{"compound": "amorphous HfO2 with 6.7×10¹⁴ OH/cm²", "system": "reaction [C2H3O2]* + HfCp2Me2 → Me* + [C2H3O2]Hf(C5H5)2Me* (HfCp2Me2 = bis(cyclopentadienyl)dimethylhafnium) at a full inhibitor layer of acetic acid (bound by AcOH + OH* → C2H3O2* + H2O; 6.7 per nm²), at a gas pressure of 10 Pa, in a 1.19 nm² simulation cell", "method": "transition-state theory on HSE06-D3(BJ)//r²SCAN+rVV10", "remark": "not checked against measurements; from a constrained structure, not a true saddle; one patch of a glass that a learned potential made; the product can fall back, so it assumes a further step that takes 1 s; with estimated vibrations", "base-10 logarithm of the per-site net rate in s⁻¹ at 150 °C, assuming no competing reactions": -27.5, "base-10 logarithm of the per-site net rate in s⁻¹ at 250 °C, assuming no competing reactions": -25.2, "base-10 logarithm of the per-site net rate in s⁻¹ at 350 °C, assuming no competing reactions": -23.7}
{"compound": "amorphous SiO2 with 4.1×10¹⁴ OH/cm²", "system": "reaction O-H* + Hf(MeCp)2Me(OMe) → O-Hf(MeCp)2(OMe)* + CH4 (Hf(MeCp)2Me(OMe) = methoxo(methyl)bis(methylcyclopentadienyl)hafnium) at a full inhibitor layer of bis(dimethylamino)dimethylsilane (bound by SiMe2(NMe2)2 + H* → SiC4H12N* + C2H7N; 2.1 per nm²), at a gas pressure of 10 Pa, in a 1.45 nm² simulation cell", "method": "transition-state theory on r²SCAN+rVV10", "remark": "not checked against measurements; one patch of a glass that a learned potential made; the slab has a lower form; with estimated vibrations", "base-10 logarithm of the per-site net rate in s⁻¹ at 150 °C, assuming no competing reactions": -9.8, "base-10 logarithm of the per-site net rate in s⁻¹ at 250 °C, assuming no competing reactions": -8.4, "base-10 logarithm of the per-site net rate in s⁻¹ at 350 °C, assuming no competing reactions": -7.4}
{"compound": "a-WO3 surface (4.1 OH nm⁻²) representing the native oxide of tungsten", "system": "reaction O-[C4H13NSi]* + HfCl4 → O-HfCl3* + [C4H13NSi]Cl at a full inhibitor layer of bis(dimethylamino)dimethylsilane (bound by SiMe2(NMe2)2 + 2 H* → SiC4H13N* + C2H7N; 2.0 per nm²), less one molecule per cell,, at a gas pressure of 10 Pa, in a 1.46 nm² simulation cell", "method": "transition-state theory on r²SCAN+rVV10", "remark": "not checked against measurements; an upper limit; assumes that the by-product leaves freely; one patch of a glass that a learned potential made; the final products' energy is unknown; the product isn't quite the equation's; with estimated vibrations", "base-10 logarithm of the per-site net rate in s⁻¹ at 150 °C, assuming no competing reactions": -25.6, "base-10 logarithm of the per-site net rate in s⁻¹ at 250 °C, assuming no competing reactions": -18.2, "base-10 logarithm of the per-site net rate in s⁻¹ at 350 °C, assuming no competing reactions": -13.2}
{"compound": "a-Si3N4 with an areal density of 4.3 per nm² for NH2 and 4.3 per nm² for NH", "system": "reaction N-H* + MoCl5 → N-MoCl4* + HCl at a full inhibitor layer of benzotriazole (bound by benzotriazole + NH2* → C6H4N3* + NH3; 3.4 per nm²), less one molecule per cell,, at a gas pressure of 10 Pa, in a 1.16 nm² simulation cell", "method": "transition-state theory on r²SCAN+rVV10", "remark": "not checked against measurements; from a constrained structure, not a true saddle; its edge-sharing tetrahedra may be unusually reactive; one patch of a glass that a learned potential made; the products lie above the transition state; the slab has a lower form; with estimated vibrations", "base-10 logarithm of the per-site net rate in s⁻¹ at 250 °C, assuming no competing reactions": 3.7, "base-10 logarithm of the per-site net rate in s⁻¹ at 400 °C, assuming no competing reactions": 3.0, "base-10 logarithm of the per-site net rate in s⁻¹ at 550 °C, assuming no competing reactions": 2.3}
{"compound": "H-capped silicon (100)-(2×1) surface, one H on each atom of the dimers", "system": "reaction Si-H* + SiH3Cl → Si-SiH3* + HCl, at a gas pressure of 10 Pa, in a 1.18 nm² simulation cell", "method": "transition-state theory on rev-vdW-DF2//r²SCAN+rVV10", "remark": "this method missed its lab check on sticking probabilities; with estimated vibrations", "base-10 logarithm of the per-site net rate in s⁻¹ at 150 °C, assuming no competing reactions": -15.9, "base-10 logarithm of the per-site net rate in s⁻¹ at 250 °C, assuming no competing reactions": -12.6, "base-10 logarithm of the per-site net rate in s⁻¹ at 350 °C, assuming no competing reactions": -10.3, "base-10 logarithm of the per-site net rate in s⁻¹ at 450 °C, assuming no competing reactions": -8.6}
{"compound": "bare Ru(0001)", "system": "reaction Ru(tmm)(CO)3 → C7H5O3Ru* + H* (by C-H scission; Ru(tmm)(CO)3 = tricarbonyl(trimethylenemethane)ruthenium) at a full inhibitor layer of methanethiol (bound by MeSH → CH3S* + ½ H2; 6.3 per nm²), less one molecule per cell,, 1.57 nm² cell, gas at 10 Pa", "method": "transition-state theory on optB88-vdW//r²SCAN+rVV10", "remark": "not checked against measurements; an unconfirmed saddle; assumes that the H is carried off; other bonds change too; the inhibitors move aside, over an unknown barrier; with estimated vibrations", "base-10 logarithm of the per-site net rate in s⁻¹ at 150 °C, assuming no competing reactions": -5.3, "base-10 logarithm of the per-site net rate in s⁻¹ at 250 °C, assuming no competing reactions": -4.5, "base-10 logarithm of the per-site net rate in s⁻¹ at 350 °C, assuming no competing reactions": -4.0}
{"compound": "bare W(110)", "system": "reaction Mo(CO)6 → Mo(CO)5* + CO* at a full inhibitor layer of iodoethane (bound by EtI → C2H4* + I* + ½ H2; 2.7 per nm²), less one molecule per cell,, 1.48 nm² cell, gas at 10 Pa", "method": "transition-state theory on rev-vdW-DF2//r²SCAN+rVV10", "remark": "not checked against measurements; an upper limit; other bonds change too; the inhibitors move aside, over an unknown barrier; the reference layer relaxed to a lower form; with estimated vibrations", "base-10 logarithm of the per-site net rate in s⁻¹ at 150 °C, assuming no competing reactions": 4.2, "base-10 logarithm of the per-site net rate in s⁻¹ at 250 °C, assuming no competing reactions": 4.2, "base-10 logarithm of the per-site net rate in s⁻¹ at 350 °C, assuming no competing reactions": 4.1}
{"compound": "pristine TiN(100)", "system": "reaction [CH3S]* + Ru(tmm)(CO)3 → [CH3S]Ru(tmm)(CO)2* + CO (Ru(tmm)(CO)3 = tricarbonyl(trimethylenemethane)ruthenium) at a full inhibitor layer of methanethiol (bound by MeSH → CH3S* + ½ H2; 6.2 per nm²), less one molecule per cell,, at a gas pressure of 10 Pa, in a 1.78 nm² simulation cell", "method": "transition-state theory on r²SCAN+rVV10", "remark": "not checked against measurements; an unconfirmed saddle; with estimated vibrations", "base-10 logarithm of the per-site net rate in s⁻¹ at 150 °C, assuming no competing reactions": -20.2, "base-10 logarithm of the per-site net rate in s⁻¹ at 250 °C, assuming no competing reactions": -16.8, "base-10 logarithm of the per-site net rate in s⁻¹ at 350 °C, assuming no competing reactions": -14.5}
{"compound": "clean (110) surface of molybdenum", "system": "reaction MoO2Cl2 → MoO2Cl* + Cl* at a full inhibitor layer of ethanethiol (bound by EtSH → C2H5S* + ½ H2; 5.9 per nm²), less one molecule per cell,, at a gas pressure of 10 Pa, in a 1.54 nm² simulation cell", "method": "transition-state theory on r²SCAN+rVV10", "remark": "not checked against measurements; from a constrained structure, not a true saddle; the adsorbed precursor is ionized, so this holds only at about one per cell; the rate leaves out the wait in a deeper state, so may be far too fast; the top may be a constrained point on the way into the layer; with estimated vibrations", "base-10 logarithm of the per-site net rate in s⁻¹ at 250 °C, assuming no competing reactions": 4.2, "base-10 logarithm of the per-site net rate in s⁻¹ at 400 °C, assuming no competing reactions": 4.2, "base-10 logarithm of the per-site net rate in s⁻¹ at 550 °C, assuming no competing reactions": 4.1}
{"compound": "bare Cu(111)", "system": "reaction [C4H9S]* + AlMe3 → Me* + [C4H9S]AlMe2 (AlMe3 = trimethylaluminium) at a full inhibitor layer of butanethiol (bound by BuSH → C4H9S* + ½ H2; 6.1 per nm²), less one molecule per cell,, 1.48 nm² cell, gas at 10 Pa", "method": "transition-state theory on optB88-vdW//r²SCAN+rVV10", "remark": "not checked against measurements; with estimated vibrations", "base-10 logarithm of the per-site net rate in s⁻¹ at 150 °C, assuming no competing reactions": -9.1, "base-10 logarithm of the per-site net rate in s⁻¹ at 250 °C, assuming no competing reactions": -7.4, "base-10 logarithm of the per-site net rate in s⁻¹ at 350 °C, assuming no competing reactions": -6.2}
{"compound": "amorphous Ta2O5 with 4.7×10¹⁴ OH/cm²", "system": "reaction MoCl5 → MoCl4* + Cl* at a full inhibitor layer of acetylacetone (enol) (bound by Hacac + OH* → C5H7O2* + H2O; 3.1 per nm²), at a gas pressure of 10 Pa, in a 1.27 nm² simulation cell", "method": "transition-state theory on HSE06-D3(BJ)//r²SCAN+rVV10", "remark": "not checked against measurements; a product has no bond to the surface, and might desorb; a surface atom is drawn up, over an unknown barrier; from a constrained structure, not a true saddle; one patch of a glass that a learned potential made; other bonds change too; the product can fall back, so it assumes a further step that takes 1 s; the slab has a lower form; with estimated vibrations", "base-10 logarithm of the per-site net rate in s⁻¹ at 250 °C, assuming no competing reactions": 4.1, "base-10 logarithm of the per-site net rate in s⁻¹ at 400 °C, assuming no competing reactions": 3.6, "base-10 logarithm of the per-site net rate in s⁻¹ at 550 °C, assuming no competing reactions": 2.8}
{"compound": "amorphous TiO2 with 4.1 OH per nm²", "system": "reaction O-H* + Hf(MeCp)2Me2 → O-Hf(MeCp)Me2* + MeCpH (Hf(MeCp)2Me2 = dimethylbis(methylcyclopentadienyl)hafnium), 1.46 nm² cell, gas at 10 Pa", "method": "transition-state theory on r²SCAN+rVV10", "remark": "this method missed its lab check on sticking probabilities; an upper limit; one patch of a glass that a learned potential made; with estimated vibrations", "base-10 logarithm of the per-site net rate in s⁻¹ at 150 °C, assuming no competing reactions": -0.4, "base-10 logarithm of the per-site net rate in s⁻¹ at 250 °C, assuming no competing reactions": -0.8, "base-10 logarithm of the per-site net rate in s⁻¹ at 350 °C, assuming no competing reactions": -1.1, "base-10 logarithm of the per-site net rate in s⁻¹ at 450 °C, assuming no competing reactions": -1.3}
{"compound": "hydroxylated monoclinic ZrO2(-111) facet bearing 4.5 bridging OH groups per square nanometer", "system": "reaction [C6H5N]H* + Ru(EtCp)2 → [C6H5N]Ru(EtCp)* + EtCpH (Ru(EtCp)2 = bis(ethylcyclopentadienyl)ruthenium) at a full inhibitor layer of aniline (bound by aniline + OH* → C6H6N* + H2O; 2.3 per nm²), less one molecule per cell,, at a gas pressure of 10 Pa, in a 1.33 nm² simulation cell", "method": "transition-state theory on ωB97M-V//r²SCAN+rVV10", "remark": "not checked against measurements; with estimated vibrations", "base-10 logarithm of the per-site net rate in s⁻¹ at 150 °C, assuming no competing reactions": -28.1, "base-10 logarithm of the per-site net rate in s⁻¹ at 250 °C, assuming no competing reactions": -22.3, "base-10 logarithm of the per-site net rate in s⁻¹ at 350 °C, assuming no competing reactions": -19.0}
{"compound": "amorphous Al2O3 with 7.2×10¹⁴ OH/cm²", "system": "reaction [C4H9O3P]H* + MoCl5 → [C4H9O3P]MoCl4* + HCl at a full inhibitor layer of butylphosphonic acid (bound by BuPO3H2 + OH* → PC4H10O3* + H2O; 5.4 per nm²), less one molecule per cell,, at a gas pressure of 10 Pa, in a 1.11 nm² simulation cell", "method": "transition-state theory on optB88-vdW//r²SCAN+rVV10", "remark": "not checked against measurements; a chelated product may be lower; from a constrained structure, not a true saddle; one patch of a glass that a learned potential made; the reference layer relaxed to a lower form; the slab has a lower form; the true top may be higher; with estimated vibrations", "base-10 logarithm of the per-site net rate in s⁻¹ at 250 °C, assuming no competing reactions": 4.1, "base-10 logarithm of the per-site net rate in s⁻¹ at 400 °C, assuming no competing reactions": 3.4, "base-10 logarithm of the per-site net rate in s⁻¹ at 550 °C, assuming no competing reactions": 2.5}
{"compound": "bare C54-TiSi2(001) slab", "system": "reaction Hf(NMe2)4 → C8H23HfN4* + H* (by C-H scission; Hf(NMe2)4 = tetrakis(dimethylamido)hafnium) at a full inhibitor layer of (dimethylamino)trimethylsilane (bound by SiMe3(NMe2) → SiC3H9* + C2H6N*; 1.3 per nm²), at a gas pressure of 10 Pa, in a 1.57 nm² simulation cell", "method": "transition-state theory on optB88-vdW//r²SCAN+rVV10", "remark": "not checked against measurements; assumes that the H is carried off; the slab has a lower form; with estimated vibrations", "base-10 logarithm of the per-site net rate in s⁻¹ at 150 °C, assuming no competing reactions": -9.6, "base-10 logarithm of the per-site net rate in s⁻¹ at 250 °C, assuming no competing reactions": -9.2, "base-10 logarithm of the per-site net rate in s⁻¹ at 350 °C, assuming no competing reactions": -8.8}
{"compound": "bare Co(0001)", "system": "reaction H2 → H* + H*, 0.84 nm² cell, gas at 10 Pa", "method": "transition-state theory on r²SCAN+rVV10", "remark": "this method missed its lab check on barriers; assumes that the H is carried off", "base-10 logarithm of the per-site net rate in s⁻¹ at 150 °C, assuming no competing reactions": 5.3, "base-10 logarithm of the per-site net rate in s⁻¹ at 250 °C, assuming no competing reactions": 5.2, "base-10 logarithm of the per-site net rate in s⁻¹ at 350 °C, assuming no competing reactions": 5.2, "base-10 logarithm of the per-site net rate in s⁻¹ at 450 °C, assuming no competing reactions": 5.1}
{"compound": "Cu native-oxide surrogate, Cu2O(100) with 5.6 bridging OH per square nanometer", "system": "reaction O-H* + HfCl4 → O-HfCl3* + HCl at a full inhibitor layer of aniline (bound by aniline + OH* → C6H6N* + H2O; 4.2 per nm²), at a gas pressure of 10 Pa, in a 1.43 nm² simulation cell", "method": "transition-state theory on HSE06-D3(BJ)//r²SCAN+rVV10", "remark": "not checked against measurements; with estimated vibrations", "base-10 logarithm of the per-site net rate in s⁻¹ at 150 °C, assuming no competing reactions": -15.6, "base-10 logarithm of the per-site net rate in s⁻¹ at 250 °C, assuming no competing reactions": -12.6, "base-10 logarithm of the per-site net rate in s⁻¹ at 350 °C, assuming no competing reactions": -10.6}